Simulation summary

With HSE06 hybrid DFT, we obtain for an ordered CdSe$_{0.6}$Te$_{0.4}$(100) slab (space group I$\bar{4}$m2, #119) (4.4 Å thick film) a surface energy γ of 0.22 J/m².
With OFR2, we obtain for an InIr$_2$W(110) slab (space group P4/mmm, #123) (16.1 Å thick film) (remark: doubtful: it includes the strain energy of another functional's geometry) a surface energy γ of 2.25 J/m².
Calculations on CoPdSi (space group P4/nmm, #129) with r2SCAN meta-GGA yield a formation enthalpy of -0.46 eV atom⁻¹.
Calculations on Ge$_{Ga}$ in As$_3$Ga$_2$In$_3$Sb$_2$ (space group F222, #22) (1 out of 6) with SG4 (remark: doubtful: it includes the strain energy of another functional's geometry) yield a substitutional energy of 0.86 eV.